Computed values

With Boltzmann equation in the hybrid HSE06, with Al's mass set to 114.8, we obtain for α-AlF3 (space group R-3c) (temperature: 300, mass of: Al, mass: 114.8) an average κL at room temperature (HSE06 BTE, one element's mass modified) of 11.44 W/m·K, a maximum directional κ_lat at room temperature from the phonon BTE with HSE06 force constants and an artificial mass for one element of 13.14 W/m·K, a lattice thermal conductivity along the least conductive direction at room temperature (BTE, HSE06, atomic mass of one element changed) of 10.59 W/m·K, a lattice thermal conductivity anisotropy ratio κ_max/κ_min at room temperature (BTE, HSE06, one element's mass changed) of 1.24, an isotopically pure κ_lat at room temperature (orientational average, phonon BTE, HSE06, mass substitution on one element) of 11.44 W/m·K and a mean frequency-normalised phonon broadening at room temperature from HSE06 Boltzmann transport with one element's atomic mass artificially changed of 1.75 %.
Calculations on Na₆Ba₂Mg (space group C2/m) with G₀W₀@r2SCAN yield a τe at 2 eV (G₀W₀) of 2.6 fs, an inelastic mean free path (IMFP) of 2 eV electrons from G₀W₀ of 0.9 nm, an inelastic mean free path (IMFP) of 5 eV electrons from G₀W₀ of 0.3 nm, a G0W0 hole lifetime at 2 eV of 1.7 fs and an inelastic mean free path (IMFP) of 2 eV holes from G₀W₀ of 0.6 nm.
With r²SCAN, we obtain for Ti₃AlO (space group Cmcm) a volume per atom of 13.8 Å3/atom.
With r2SCANh, we obtain for Li7TaO6 (space group R3) a volume per atom of 9.1 Å3/atom.
With r²SCAN, we obtain for Zr₆AgIn (space group Fm-3m) a shear modulus μ of 46 GPa and a Young modulus of 119 GPa.
With HSEsol, we obtain for Zn₃PBr₂Cl (space group Pm) a heat of formation of -0.83 eV per atom.
With r²SCAN, we obtain for Ag2MgSiSeS3 (space group Cm) a largest principal value of the r2SCAN BTE lattice thermal conductivity tensor at room temperature of 1.14 W/m·K.
Calculations on Zr₄C₃O (space group Cmmm) with r²SCAN yield a mass per unit volume of 6.75 g/cm³, a decomposition energy ΔEd (compound minus competing phases) of 6 meV per atom, a cohesive energy of 7.58 eV per atom and an electronic density of states at the Fermi level N(EF) of 0.22 per eV per atom.
With r2SCAN+rVV10, we obtain for a LiTi₂S₄(20-1) slab (space group C2/m) a surface energy γ of 0.57 J m⁻².
Calculations on HgZrS₂ (space group C2/m) with r2SCAN+rVV10 yield a volume per atom of 25.0 Å3/atom.
With r2SCAN+rVV10, we obtain for IrPSe₄ (space group P2/m) a volume per atom of 21.5 Å3/atom.
With r²SCAN, we obtain for the (211) surface of Cd2Sb2O7 (space group Fd-3m) a surface energy γ of 1.82 J m⁻².